Task: estimate the PBEsol result for CdIn2SnSb4 (Cm, no. 8).
Answer: lattice constant a 15.25 Å, lattice parameter b 4.609 Å, c-axis length 7.973 Å, D_calc 5.702 g/cm³, average nearest-neighbor distance 2.802 Å and conventional unit cell angle β 99.89 °